PBEsol predicts that Co5Ni (P4/mmm) has a transverse speed of sound in a polycrystal of 3.581 km/s and an elastic Debye temperature of 544.6 K. HSE06 predicts that Ba2CaMgN8 (C2) has a transverse speed of sound in a polycrystal of 1.629 km/s and an elastic Debye temperature of 215.1 K. HSE06 predicts that Mn3Pb (P4mm) has a transverse speed of sound in a polycrystal of 2.139 km/s and an elastic Debye temperature of 261.6 K. PBEsol predicts that GeHfO8Sn2 (Imm2) has a transverse speed of sound in a polycrystal of 3.592 km/s and an elastic Debye temperature of 527.9 K. PBEsol gives Ba2La4O9Sr (R3) a transverse speed of sound in a polycrystal of 2.304 km/s and an elastic Debye temperature of 290.1 K. PBEsol predicts that AlCuPt2 (Pmmm) has a transverse speed of sound in a polycrystal of 2.393 km/s and an elastic Debye temperature of 334.8 K. PBEsol predicts that AsIn3Te4Zn (P1) has a transverse speed of sound in a polycrystal of 1.774 km/s and an elastic Debye temperature of 185.6 K. PBEsol gives CaSnSr2Te4 (P2/m) a transverse speed of sound in a polycrystal of 2.089 km/s and an elastic Debye temperature of 213.8 K. SevenNet-l3i5 (machine-learned potential) gives BaSr3Au4Sn2 (C2) a transverse speed of sound in a polycrystal of 1.198 km/s and an elastic Debye temperature of 130.2 K. PET-MAD-S 1.6 (machine-learned potential) gives AsPS4Sc6 (C2/m) a transverse speed of sound in a polycrystal of 3.906 km/s and an elastic Debye temperature of 488.7 K. r2SCAN gives SnPtO4 (P2/m) a transverse speed of sound in a polycrystal of 3.184 km/s and an elastic Debye temperature of 468.9 K. PBEsol gives InMg2Pd (P4/mmm) a transverse speed of sound in a polycrystal of 1.993 km/s and an elastic Debye temperature of 253.4 K. PET-OMAD-S+D3(BJ) (machine-learned potential) predicts that BaCaS4Sr2 (Cmmm) has a transverse speed of sound in a polycrystal of 2.908 km/s and an elastic Debye temperature of 325.6 K. PET-MAD-S 1.6 (machine-learned potential) predicts that AgAl3Sc2Se8 (Imm2) has a transverse speed of sound in a polycrystal of 2.146 km/s and an elastic Debye temperature of 251.8 K. PBEsol predicts that Pb2SSeTe2Zn2 (Pm) has a transverse speed of sound in a polycrystal of 1.675 km/s and an elastic Debye temperature of 184.0 K. MACE-MPA-0 (machine-learned potential) gives YInO3 (R3c) a transverse speed of sound in a polycrystal of 3.114 km/s and an elastic Debye temperature of 429.9 K.